Simulation summary

crystal; case; method; remark; result
O vacancy with added H near the amorphous SiO2/amorphous InGaZnO4 interface; a-SiO2 side of interface 2, d = 0.1 Å; HSE06; one site in one model; "total spin magnetic moment (q = -3) 0.00 μB; nearest-neighbor distance of the H atom, to Si, charge state -3 1.468 angstrom; IAO charge of the H atom, charge state -3 -0.20 e"
GeS2 in the amorphous state; reaction Ge-S + HBr → Ge-Br + H-S of one molecule with one Ge-S bond, for cleavage of one 2.21 Å bond selected for a low transition-state energy, where the attacked Ge has 4 S neighbors and the departing S has 2 Ge neighbors, with an Ge–S–Ge angle of 99°; r2SCAN on r2SCAN+rVV10 geometries; "barely checked against measurements; a learned potential made the glass; probably about 0.2 eV too low, to judge by coupled cluster on molecules; the attacked bond doesn't fully break"; "E_TS (vs. free gas + empty glass) 0.31 eV; barrier height from the molecule's lowest-energy configuration adjacent to the bond 0.46 eV"
bare Mo(110); band of the symmetric C-H stretch of CH2 bonded to C and Zn (one mode per cell) at the reacting site after the step ZnEt2 → ZnEt* + Et*, 1.1 nm² cell; rev-vdW-DF2; "not checked against measurements; the product may have lower forms"; infrared intensity per cell for polarization perpendicular to the surface 1.8 km/mol
otherwise clean InAs(111)B-2×2; reaction H* → H(g) (desorption of a radical) at a surface As adatom, with a bare neighbouring As atom, 1.92 nm² surface cell; HSE06-D3(BJ)//r2SCAN+rVV10; "not checked against measurements; includes a rearrangement of the surface; the surface rearranged as it relaxed"; energy of desorption 1.27 eV
rutile TiO2; substitutional technetium impurity at the titanium site, charge +1, spin 1, about C2 symmetry, nucleus: Tc with 6 O at 1.85 to 2.04 Å, part of the defect and with the most spin; DD-PBE0 on HSE06 geometries; -; spin density integrated over the atom's Voronoi cell 1.494 electrons
SiI3OCH(CH2N(CH3)2)(CH3) on the Ni/Si-terminated (010) surface of NiSi (axes b < a < c); -; r2SCAN+rVV10//rev-vdW-DF2; "the same calculation in rev-vdW-DF2 missed its lab check; the surface itself rearranges"; "surface binding energy of the adsorbate, E_b (negative if bound) -2.05 eV; formation energy (against CH4(g), NH3(g), H2O(g), SiH4(g), HI(g) and H2(g)) 0.02 eV"
rock salt Al0.67Sc0.33N with Zn on 8.33% of the cation sites and Si on 8.33% of the cation sites; stress-free, one quasi-random Al24Sc16Si4Zn4N48 cell; HSE06 on r2SCAN+rVV10 geometries; not checked against measurements; "highest occupied level relative to that of the wurtzite phase, aligned at the anions 1.14 eV; CBM relative to wurtzite CBM (aligned at the anions) -0.58 eV"
α-cristobalite SiO2(101) with 4.9 single silanols per nm²; "band of the bend of OH bonded to Si (mixed with the bend of CH bonded to two C and Hf; Si-O stretch of O bonded to Hf and Si; the higher in wavenumber of 2 such; one mode per cell) at the reacting site after the step O-H* + Hf(MeCp)2Me(OMe) → O-Hf(MeCp)2(OMe)* + CH4, 1.6 nm² cell"; r2SCAN+rVV10; "not checked against measurements; the product may have lower forms"; infrared intensity per cell for polarization perpendicular to the surface 120 km/mol